Simulation summary

We ran DFT-HSE06 on a vacancy of Sn next to interstitial H in rutile SnO2 [P42/mnm] (charge -2, spin 1/2, about C1 symmetry, nucleus: H with 1 O at 0.98 Å, part of the defect, 3.44 Å from the atom with the most spin) and found that its isotropic hyperfine constant a of the ¹H nucleus is -0.01 MHz, its ¹H anisotropic hyperfine constant b (A∥ = a + 2b) is 1.85 MHz and its integrated spin magnetization in the atom's Voronoi volume is 0.000 electrons.

When the bond scission of adsorbed CH3CH(CH2)NC that gives CH3C(CH2)NC* and H* on nickel (111) is calculated with optB88-vdW//rev-vdW-DF2 (remark: not checked against measurements), the reaction energy relative to isolated adsorbed species, without coadsorbate interactions is -0.18 eV.

When the gas-phase dissociative electron attachment e⁻ + SnClBr3 → SnClBr2⁻ + Br is calculated with ωB97M-V//ωB97X-D3(BJ) (remark: not checked against measurements), the 0 K thermochemical threshold energy is -1.13 eV.

When O at an interstitial site adjacent to C replacing N in beta-Si3N4 [P6_3/m] (defect charge +2, S = 1/2, N position (3 × Si, d_avg = 1.73 Å), ~C1 point symmetry) is calculated with PBEsol on HSE06 geometries, the net unpaired spin on all carbon atoms combined is 0.62 electrons, the net unpaired spin on all nitrogen atoms combined is 0.22 electrons, the net unpaired spin on all oxygen atoms combined is 0.05 electrons and the net unpaired spin on all silicon atoms combined is 0.10 electrons.

We ran r2SCAN on HSE06 geometries on a Si vacancy in zinc blende SiGe (an ordered alloy, charge -1, spin 3/2, about Td symmetry, nucleus: Ge with 4 Si at 2.40 to 2.41 Å, 4.07 Å from the atom with the most spin, mean of 12 alike) (remark: the isotropic part lacks core polarization) and found that its isotropic ⁷³Ge hyperfine constant is -3.47 MHz and its uniaxial part (A∥ − A_iso)/2 of the Ge-73 hyperfine tensor is -0.66 MHz.

When oxygen occupying the carbon site at a fault with the (4,1) stacking sequence on the (0001) plane of SiC [P6_3mc] (4H, Zhdanov sequence towards the Si face, q = 0) is calculated with PBEsol on rescaled r2SCAN geometries (VASP) (remark: not checked against measurements; a lower structure may be missing), the segregation energy at the site closest to the fault plane (relative to the bulk cubic site, negative if bound) is -0.490 eV.

When an Al atom (bonded to 3 N, and to O of the surface) of intact adsorbed Al(NMe2)3 on amorphous SiO2 with 4.1 OH per nm² (coverage 0.69 per nm²) is calculated with r2SCAN ΔSCF on r2SCAN+rVV10 geometries (remark: not checked against measurements; one small patch, and a learned potential made the glass; the surface is metastable, as it has a lower form; at best metastable, as a reacted form is lower), the core-level Al 2p3/2 binding-energy shift (relative to Al bonded to 3 N in gaseous Al(NMe2)3) is 0.73 eV, the initial-state part of the Al 2p3/2 shift (relative to Al bonded to 3 N in gaseous Al(NMe2)3) is 1.33 eV and the final-state (screening) part of the Al 2p3/2 shift (relative to Al bonded to 3 N in gaseous Al(NMe2)3) is -0.60 eV.

We ran rev-vdW-DF2 on the reaction cyclo[CH2CH2CHCHCH]* → CpH* + H* on Si-terminated C54-TiSi2(111) (remark: this method missed its lab check) and found that its barrier height from the adsorbed reactant to the transition state is 0.75 eV.

We ran RPBE//rev-vdW-DF2 on CHCHCH on the Si-terminated PtSi(011) surface (axes b < a < c) (remark: the same calculation in rev-vdW-DF2 missed its lab check) and found that its formation energy with CH4(g) and H2(g) as reference states is 3.72 eV.

When nitrogen incorporated in place of oxygen in an amorphous oxide of In, Ga and Zn in the atomic ratio 4:1:1 (where the host O had one 2.07 Å bond to Ga and three bonds to In of 2.18, 2.19 and 2.20 Å) is calculated with HISS (remark: a learned potential made the glass; not checked against measurements, and a related check on crystals missed; a single hole may be bound too weakly; one site in one model), the (0/+) CTL below the CBM is 0.95 eV, the (-/0) CTL below the CBM is 0.61 eV, the (0/+) CTL above the VBM is 2.14 eV and the (-/0) CTL above the VBM is 2.48 eV.

When an isolated system of one neutral strontium atom and one neutral cesium atom (b = 0 trajectory on the lowest electronic state found, as a function of relative translational energy) is calculated with scalar-relativistic CCSD(T) (remark: not checked against measurements), the distance of closest approach at 1 eV is 3.272 Å, the distance of closest approach at 3 eV is 2.611 Å, the distance of closest approach at 10 eV is 2.086 Å, the distance of closest approach at 30 eV is 1.690 Å, the distance of closest approach at 100 eV is 1.303 Å and the distance of closest approach at 300 eV is 0.981 Å.

When the ligand transfer O* + SF4 → O-SF3* + F*, which hands F to a top Al atom (originally bonded to 3 O) on bare amorphous Al2O3 (1.11 nm² cell) is calculated with r2SCAN+rVV10 (remark: a ligand has nearly transferred in the adsorbed state; one patch of a glass that a learned potential made), the ΔZPE of adsorption before reaction is 0.03 eV.

We ran scalar-relativistic PBE0 on an isolated system of one neutral copper atom and one neutral silver atom (b = 0 trajectory on the lowest electronic state found, as a function of relative translational energy) (remark: not checked against measurements) and found that its distance of closest approach at 1000 eV is 0.614 Å and its distance of closest approach at 3000 eV is 0.4435 Å.

We ran r2SCAN with HSE06 band edges on Cu replacing Hf in HfZrO4 [P-1] (ordered alloy) (remark: less sure for a partly filled d or f shell; the carriers may be the host's own; a charge may not be stable; the host's gap may be too narrow; this method missed its lab check) and found that its (+/3+) CTL above the VBM is 0.36 eV and its (+/3+) CTL below the CBM is 5.02 eV.

We ran HSE06 (partly with r2SCAN force constants) + T-matrix and Boltzmann transport on B replacing In in ZnInGaO4 [R3m] (host modeled as ordered, neutral charge state, relaxed off-site geometry similar to B_i + neighboring vacancy, 1E20 defects/cc, directional avg.) (remark: the same calculation in r2SCAN missed its lab check; the real, disordered material conducts heat much less well; probably a little high, from the phonon mesh) and found that its decrease in the lattice contribution to the thermal conductivity at room temperature is 34 % and its Δ(1/κ) at room temperature is 21 m K/kW.

We ran harmonic transition-state theory on optB88-vdW//rev-vdW-DF2 on the bond scission of adsorbed CH2NH that gives CH2N* and H* on platinum (111) (remark: the same calculation in rev-vdW-DF2 missed its lab check on barriers) and found that its log10 of the forward rate constant in s⁻¹ at 200 °C is 1.2, its log10 of the forward rate constant in s⁻¹ at 300 °C is 3.4, its log10 of the forward rate constant in s⁻¹ at 400 °C is 5.0, its log10 of the backward rate constant in site⁻¹ s⁻¹ at 300 °C and unit coverages is 3.6 and its log10 of the reactive sticking probability at 300 °C is -2.6.

We ran r2SCAN+rVV10 on F2 on 1 ML H-capped Si(111) (one H atop each top Si) (coverage 0.87 per nm², reacted: split into 2 × F (on Si), 1 F-F bond opened) and found that its adsorption-induced vacuum level shift is 0.31 eV.

When AlN (wurtzite, overall cation-site occupancy: Mg 12.5%, Hf 12.5%, dopants only in every other basal plane) (Al36Mg6Hf6N48 cell at its equilibrium lattice parameters) is calculated with DFT (LDA) (remark: not checked against measurements), the a is 3.176 Å and the c-axis length is 5.019 Å.

When a surface Ga atom (bonded to 4 N; 2.6 Å below the surface's top heavy atom; one of 6 alike) of GaN(10-10) with one OH on each surface Ga atom and one H on each surface N atom is calculated with r2SCAN+rVV10, the shortest Ga–N bond length is 1.93 Å and the longest Ga-N bond distance is 1.94 Å.

When the reaction Si(NCO)4 → Si(NCO)3* + NCO* on clean Mo(110) (in-plane cell area 1.12 nm², pressure of the gas 10 Pa) is calculated with transition-state theory on rev-vdW-DF2//r2SCAN+rVV10 (remark: this method missed its lab check on sticking probabilities), the activation energy of the reaction from the adsorbed state, from the local Arrhenius slope at 250 °C is 0.89 eV, the decadic logarithm of the rate coefficient in s⁻¹ for reaction out of the adsorbed state at 250 °C is 5.1, the log10 of the rate constant of the reverse reaction in s⁻¹ at 250 °C is 5.3 and the lg(rf / s⁻¹) per site, reverse reaction excluded, T = 250 °C is 4.2.

When H at an interstitial site adjacent to a N vacancy in hexagonal BN (at the measured lattice, charge -1, spin 1/2, about Cs symmetry, nucleus: N with 3 B at 1.45 to 1.58 Å, 1.58 Å from the atom with the most spin, mean of 2 alike) is calculated with DFT-HSE06, the ¹⁴N principal hyperfine coupling constant (smallest in magnitude) is -2.25 MHz, the intermediate-magnitude principal value of the ¹⁴N hyperfine tensor is -3.16 MHz, the principal ¹⁴N hyperfine coupling constant of largest magnitude is -3.39 MHz and the core spin-polarisation contribution to the ¹⁴N Fermi contact term is 0.19 MHz.

We ran DFT-r2SCAN on a suspended (0001)-oriented film, 0.8 nm in thickness, of MoP [P-6m2] (atomic layers: 5, termination: Mo on both faces) (remark: this method missed its lab check on elements' work functions; magnetic here, unlike the bulk, perhaps spuriously) and found that its WF is 4.19 eV.

When the gas-phase reaction ZnMe2 + HF → ZnMeF + CH4 is calculated with transition-state theory on PBE0-D3(BJ) (remark: not checked against measurements; the barrier from the reactants' complex may be much higher), the log10 of the reaction frequency per molecule (s⁻¹) in 100 Pa of co-reactant at 200 °C is 0.4, the log10 of the reaction frequency per molecule (s⁻¹) in 100 Pa of co-reactant at 300 °C is 1.0 and the log10 of the reaction frequency per molecule (s⁻¹) in 100 Pa of co-reactant at 400 °C is 1.5.

We ran r2SCAN-D4//ωB97X-D3(BJ) on the polar dissociation of an isolated ZrCl(NH2)2 molecule to Zr(NH2)2⁺ and Cl⁻ by electron impact (remark: not checked against measurements) and found that its 0 K thermochemical threshold energy is 7.90 eV.